Calculated properties

4H-SiC [P63mc], C on Si's site next to Mg on Si's site, 4H polytype, charge 0, spin 1, on the hexagonal site of Si and the quasi-cubic site of Si, about C1 symmetry, nucleus: Si with 4 C at 1.82 to 1.89 Å, 1.86 Å from the atom with the most spin; PBEsol on HSE06 geometries (remark: the ground state is unsure); atomic spin population (Voronoi partitioning): 0.017 electrons
HfZrO₄ [Pc, no. 7], H–W complex (Hᵢ–W_Hf), polar orthorhombic phase, Hf and Zr in alternate (001) planes, charge 0, spin 1/2, about C1 symmetry, nucleus: Zr with 7 O at 2.04 to 2.26 Å, 3.49 Å from the atom with the most spin; DD-PBE0 on HSE06 geometries; atomic spin population (Voronoi partitioning): 0.003 electrons